DFT results

Within DFT-r2SCAN, substitutional Co on the Ga site in luzonite-type Ga0.75Al0.25As (ordered phase of the alloy) (remark: this charge state isn't settled) is found to have a cobalt Bader net charge at a total defect charge of 0 of 0.49 e.